DFT results

* InGaPSb [Cm], (010) surface, 6.3 Å film: MS-B86bl calculated bandgap energy 0.42 eV
* monoclinic Tl2ReBr6 [#12], Se_Br center (site 1 of 2), on 1 of 24 sublattice sites: r²SCAN (remark: not the ground state) total magnetization of the cell 11 μ_B, maximum spin magnetic moment on a single atom 2.127 μ_B
* rhombohedral ScTlTe2 [#166], As_Te center, on 1 of 14 sublattice sites: HSE ΔE_sub 1.21 eV
* hexagonal ordered CaMg1.5Zn0.5 [#194], N_i (q = 0) center, 36-atom supercell: r²SCAN DOS within ~0.4 eV of EF 0.531 states/eV per atom
* trigonal CsHgAlF6 [#149], H_i (q = 0) center, 27-atom cell, chemical potentials of the pure elements: rVV10 (remark: doubtful: it includes the strain energy of another functional's geometry) energy of formation 0.15 eV
* tetragonal Zr8C4O [#115], Zr_i (q = 0) center, 26-atom cell, chemical potentials of the pure elements: GGA-PBEsol energy of formation 4.80 eV
* CsBr (cesium bromide), film with its surfaces parallel to the (10-10) planes, thickness of about 13 Å, with substitution of the outermost Cs by K: HSEsol calculated minimum direct band gap 5.038 eV
* tetragonal Ti8Zn [#139], (100) slab, 8.6 Å thin film: GGA-PBEsol surface energy σ 2.21 J m-2
* orthorhombic ordered Ga0.75Al0.25P0.75Sb0.25 [#25], P_Sb (q = 0) center, 32-atom supercell: HSE calculated largest Eg near the Fermi energy 1.456 eV, calculated HOMO-LUMO gap 1.456 eV
* tetragonal Zr2FePd [#123]: v2-sregTM magnetization M 0.21 μB per atom
* La2RhCo3As4 [C222]: PBEsol+DMFT largest screened d-shell local moment in the paramagnetic phase 0.682 μ_B, largest instantaneous d-electron local moment 1.535 μ_B
* MnAu2Sn6 [Immm], (001) surface, 21.4 Å film: optB88-vdW calculated bandgap energy 0.00 eV